{"formula": "CsNaHgSe2", "sg": "I-4m2", "xc": "mBJ", "electron effective mass m* [m_e]": 0.27}
{"formula": "strontium cadmium fluoride (SrCd2F6)", "sg": "#162", "xc": "r2SCAN+D3(BJ)", "electron effective mass m* [m_e]": 0.55}
{"formula": "indium gallium aluminum oxide (InGa2AlO6)", "sg": "#1", "xc": "DFT (LDA)", "electron effective mass m* [m_e]": 0.25}
{"formula": "magnesium gallium lead nitride (MgGa2PbN4)", "sg": "#25", "xc": "TASK", "electron effective mass m* [m_e]": 0.15}
{"formula": "rubidium sodium scandium telluride (RbNa2Sc3Te6)", "sg": "#8", "xc": "HSE12", "remark": "doubtful", "electron effective mass m* [m_e]": 0.64}
{"formula": "Al1 B1 Cu2 Se4", "sg": "#82", "xc": "hybrid DFT (HSE06)", "electron effective mass m* [m_e]": 0.24}
{"formula": "NaGeP", "sg": "R3m", "xc": "TASK", "electron effective mass m* [m_e]": 0.30}
{"formula": "Be1 Cd1 Ge1 O2 S2", "sg": "#5", "xc": "hybrid DFT (HSE06)", "electron effective mass m* [m_e]": 0.27}